[PBE] AgNi2Ca5 [I4/mcm, #140]: lattice constant a = 7.621 Å, lattice constant c = 14.61 Å
[rev-vdW-DF2] Sn2Ge2Se3Te [Pm], -0.75% biaxial strain in the (001) plane: lattice constant a = 4.598 Å, lattice constant b = 4.056 Å, lattice constant c = 11.45 Å, density = 5.812 g/cm³, mean distance to the nearest neighbour = 2.688 Å, shortest distance from Ge to its first shell of neighbours = 2.594 Å
[rev-vdW-DF2] boron nitride [P-6m2, #187], -2.4% biaxial strain in the (0001) plane: lattice constant a = 2.450 Å, density = 2.451 g/cm³, mean distance to the nearest neighbour = 1.415 Å, shortest distance from B to its first shell of neighbours = 1.415 Å, longest distance from B to its first shell of neighbours = 1.415 Å, strain normal to the (0001) plane = -0.153 %; vs lab value: unstrained BN (cubic (c-BN), F-43m): density 3.49 g/cm³; unstrained BN (α-BN, graphite type, P-6m2): a = 2.504, c = 6.674 Å
[rev-vdW-DF2] Ge8SSe7 [Pm], -3% biaxial strain in the (001) plane: lattice constant a = 8.482 Å, lattice constant b = 3.750 Å, lattice constant c = 11.05 Å, density = 5.510 g/cm³, mean distance to the nearest neighbour = 2.555 Å, shortest distance from Ge to its first shell of neighbours = 2.452 Å